First-principles data

RPBE on r²SCAN+rVV10 geometries predicts that one Y atom on substrate-free monolayer 1H-WS2 with an isolated O_S point defect in the top S sublayer (remark: not checked against measurements) has a through-sheet diffusion barrier from above, starting at the landing site of 6.18 eV and a permeation barrier through the sheet from the lower side, relative to the adsorption site where the atom lands of 5.15 eV. r²SCAN+rVV10 predicts that one Ca atom on free-standing monolayer h-BN with a six-atom hole (one ring) (remark: not checked against measurements; the atom falls into the opening, which then holds it; leaving the opening costs more) has a barrier to cross the sheet from its landing position of 0.00 eV. rev-vdW-DF2 on r²SCAN+rVV10 geometries gives single Hf atom on freestanding 1H-WSe2 monolayer with two adjacent Se vacancies in the top Se layer (remark: not checked against measurements; leaving the opening costs more) a through-sheet diffusion barrier from above, starting at the landing site of 4.29 eV and a permeation barrier through the sheet from the lower side, relative to the adsorption site where the atom lands of 0.74 eV. r²SCAN+rVV10 predicts that isolated V atom on substrate-free 1T-TiS2 single layer with a cross-layer S vacancy pair on nearest-neighbour top and bottom sites (remark: not checked against measurements; the empty opening is metastable; assumes that the spin changes freely) has a barrier to cross the sheet from its landing position of 1.15 eV. r²SCAN+rVV10 predicts that one Cl atom on free-standing monolayer 1H-MoS2 with a double S vacancy spanning both faces at minimum separation (remark: r2SCAN+rVV10 missed the one such barrier measured; bonds of the sheet break open) has an Ea for sheet penetration from the landing site of 3.31 eV, an energy of the membrane-crossing transition state relative to the separated atom and sheet of -0.44 eV, a transition-state energy for passing through the sheet, relative to ½ Cl2 of 0.85 eV and an energy relative to an adatom on the pristine sheet, at the transition state for passing through of 0.39 eV. HSE06-D3(BJ) on r²SCAN+rVV10 geometries predicts that one N atom on an unsupported h-BN monolayer with a 21.8° misorientation tilt boundary of five- and seven-membered rings bearing B–B bonds (the defect, once relaxed, is different on its two sides, one of which is termed upper) (remark: r2SCAN+rVV10 missed the one such barrier measured; bonds of the sheet break open; only between two bound sites, not for getting free; leaving the opening costs more; changing places with one of the sheet's atoms may be far easier; partly strain, at r2SCAN+rVV10's lattice constant) has an Eb (from above, from the landing site) of 3.00 eV and a permeation barrier from below, referenced to the landing site of 2.14 eV. RPBE on r²SCAN+rVV10 geometries predicts that Y adatom on free-standing graphene with a F-passivated six-atom pore (one ring missing), one F on each of the 6 rim atoms (remark: not checked against measurements; a trap on the path costs more to leave; leaving the opening costs more) has a barrier to cross the sheet from its landing position of 0.22 eV. r²SCAN+rVV10 predicts that one Na atom on free-standing monolayer 1H-MoSe2 with a vacancy of one Mo and all its six Se neighbours (remark: not checked against measurements; the empty opening is metastable; leaving the opening costs more) has a barrier to cross the sheet from its landing position of 0.34 eV and an activation energy for penetration of the sheet from its lowest-energy site of 0.36 eV.